Compound  Space group  Theory  Remark  Heat of formation [eV atom⁻¹]
TaTiMo10  P-1, No. 2  rev-vdW-DF2  doubtful: it includes the strain energy of another functional's geometry  -0.11
In4N2PAs  P3m1, No. 156  PET-OMat-S (machine-learned potential)  -  0.08
NbPt2Zn3  P4/mmm, No. 123  AM05  -  -0.37
Ge7S5Se2  R-3m, No. 166  HSE06  -  -0.13
CdHfN2  R-3m  RPA@r2SCAN  -  -0.88
ordered Mg0.75Cd0.25O  P-6m2, No. 187  LDA  -  -2.46
LaTiNi2Ge2  P-3m1, No. 164  MACE-MPA-0 (machine-learned potential)  -  -0.76
CaCdSe2  P4/mmm, No. 123  MS2  doubtful: it includes the strain energy of another functional's geometry  -1.29